First-principles data

* BaPd2SnAs in I4/mmm: r²SCAN density 8.00 g/cm3, formation energy with respect to competing phases 26 meV per atom, cohesive energy 4.08 eV atom⁻¹, N(E_F) 0.36 per eV per atom
* triclinic Hg2Mo2O7 (mercury molybdenum oxide) in P-1, no. 2, (100)-oriented surface: r²SCAN specific surface energy 0.30 J m-2
* rhombohedral intermetallic Pd2PtAg in R-3m, no. 166: rev-vdW-DF2 ΔH_f -0.03 eV atom⁻¹
* triclinic Ag9AlS6 (silver aluminum sulfide) in P1, no. 1: HSE calculated E_gap 0.99 eV